Computed values

Compound & Space group & Method & Result & lab value \\
\hline
orthorhombic Ba1 C1 N2 & Pnma & r2SCAN+rVV10 & ρ_calc 3.83 g/cm³; ΔE vs. competing phases 25 meV per atom; cohesion energy 5.85 eV per atom & Ba1 C1 N2 (orthorhombic, Pn21a or Pnma): density 3.11 g/cm³ (single crystal, X-ray density, X-ray diffraction) \\
hexagonal Sb2 Sc2 Te1 Zr1 & P63/mmc & r2SCAN meta-GGA & ρ_calc 6.04 g/cm³; cohesion energy 4.61 eV per atom; electronic density of states at the Fermi level N(EF) 0.415 per eV per atom & - \\